At the HSE06 hybrid DFT level, the (0 1 0) facet of Cs2PdSb2 (Cmcm, no. 63) (d_slab = 7.5 Å) shows a calculated band gap of 1.4 eV.